monoclinic HfO2(001) on amorphous SiO2, Si atom (bonded to 4 O at 1.62 to 1.65 Å; 4.6 Å from the defect's centre; 0.6 Å into the amorphous SiO2 from the interface) at interstitial H (charge +1; 1.5 Å into the amorphous SiO2 from the interface) in a stack by HSE (remark: one small model of the interface) => intrinsic-atomic-orbital (IAO) charge of Si (ground state) 1.75 e
Si–N bond cleavage by H3PO4 at Si(OH)2-NH in the Si(OH)2NH(SiH2NH)3 ring (silicon nitride cluster model) in aqueous solution, associative pathway, 3 additional explicit waters, etchant concentration 1 mol/L by r²SCAN-D4/SMD//B3LYP-D4 (remark: this method missed its lab check) => Gibbs energy of the reactant complex relative to the separated reactants (25 °C) 9.9 kJ/mol, Gibbs energy of the first transition state relative to the separated reactants (Si-O forms, 25 °C) 34.3 kJ/mol, Gibbs energy of the intermediate relative to the separated reactants (adduct, 25 °C) 4.0 kJ/mol, Gibbs energy of the second transition state relative to the separated reactants (Si-N breaks, 25 °C) 19.8 kJ/mol, Gibbs energy of the product complex relative to the separated reactants (25 °C) -49.7 kJ/mol
ScNiGe (Pnma), r2SCAN structure, axes b < a < c by r²SCAN + Boltzmann transport with a constant mean free path (remark: this method missed its lab check; so anisotropic that a polycrystal's value can lie far from the mean) => apparent carrier density from the size of the mean Hall coefficient at 295 K 2.21 ×10²² cm⁻³, Hall mobility at 295 K per nm of mean free path 1.69 cm²/(V s)
α-cristobalite SiO2(101) with 4.9 single silanols per nm², band of the Mo-O stretch of O bonded to Mo and Si (mixed with the Si-O stretch of O bonded to Mo and Si; one mode per cell) at the reacting site before the step O-MoCl4* + NH3 → O-MoCl3(NH2)* + HCl (earlier: MoCl5 binds at O-H and loses Cl as HCl), 1.6 nm² cell by rev-vdW-DF2 (remark: not checked against measurements) => infrared intensity (per cell, field normal to the surface) 350 km/mol